compound; symmetry; case; functional; remark; result
CrTiCN; R3m; +2% biaxial strain in the (0001) plane; revTPSS; not the ground state; net magnetic moment 0.56 μB per atom
orthorhombic AlB3N3P; Pmm2, No. 25; -; vdW-DF-cx; -; hole mass (harmonic mean over directions) 0.475 m_e